First-principles data

Within DD-PBE0 on HSE06 geometries, the N_O–N_O complex in sapphire (Al2O3) (charge -1, spin 1/2, about C1 symmetry, nucleus: Al with 5 O at 1.87 to 1.98 Å and 1 N at 1.99 Å, 4.58 Å from the atom with the most spin) is found to have a quadrupole coupling constant CQ(²⁷Al) of -2.92 MHz and a spin density integrated over the atom's Voronoi cell of 0.025 electrons.